| compound | symmetry | system | measured | functional | remark | result |
|---|---|---|---|---|---|---|
| Sn₃ZnMgO₈ | No. 8 | neutral Sn monovacancy (V_{Sn}) (site 2 of 2), 26-atom cell | - | PBE0 | doubtful | computed widest gap in the density of states around E_F 2.075 eV |
| ordered Ga₀.₅Al₀.₅BAs₂ | No. 38 | Hg-on-Ga substitution (Hg_{Ga}), 1 in 4 | - | DFT-r2SCAN | - | computed widest gap in the density of states around E_F 0.283 eV; computed electronic gap between occupied and empty levels 0.000 eV |
| Yb2ZnS2Te2O14 | P-1 | - | - | DFT-HSE06 | doubtful; 4f levels left out | computed widest gap in the density of states around E_F 5.918 eV |
| HfVF6 | Fm-3m | Cr substituting for V, 1 in 4 | - | DFT-PBEsol | - | computed widest gap in the density of states around E_F 1.050 eV; computed electronic gap between occupied and empty levels 0.000 eV |
| Al₅GaAs₄Sb₂ | No. 156 | neutral antisite Sb on the As sublattice (Sb_{As}) (site 3 of 4), 48-atom cell | - | HISS | - | computed widest gap in the density of states around E_F 0.891 eV; computed electronic gap between occupied and empty levels 0.891 eV |
| 2H-CuScO₂ | No. 194 | Hg-on-Cu substitution (Hg_{Cu}), 1 in 8 | undoped CuScO2 (phase not stated): optical gap = 3.3 eV | evGW0@r²SCAN | doubtful | computed widest gap in the density of states around E_F 1.139 eV |
| Mn₂InScO₆ | No. 146 | - | - | DFT-HSE06 | doubtful | computed widest gap in the density of states around E_F 1.125 eV |
| Ag₃NO₃Se | No. 161 | Ge-on-Se substitution (Ge_{Se}), 1 in 4 | - | DD-r²SCANH | doubtful | computed widest gap in the density of states around E_F 1.143 eV |
| Zn3S2Te | Imm2 | neutral Zn vacancy (next to 3 S and 1 Te), 30-atom cell | - | DD-r²SCANH | doubtful: the k-mesh, or the interpolation on it, may be too coarse | computed widest gap in the density of states around E_F 2.273 eV; computed electronic gap between occupied and empty levels 0.280 eV |
| V₂CaO₅ | No. 11 | - | - | DFT-HSE06 | - | computed widest gap in the density of states around E_F 3.373 eV; computed electronic gap between occupied and empty levels 3.373 eV; maximum spin magnetic moment on a single atom 0.774 μB |
| ordered Sn₀.₁₂₅Ge₀.₇₅Si₀.₁₂₅ | No. 82 | - | - | evGW@r²SCAN | - | computed widest gap in the density of states around E_F 0.804 eV; computed electronic gap between occupied and empty levels 0.804 eV |
| BeNaSb | No. 194 | Si-on-Sb substitution (Si_{Sb}), 1 in 8 | - | DFT-HSE06 | - | computed widest gap in the density of states around E_F 1.296 eV; computed electronic gap between occupied and empty levels 0.000 eV |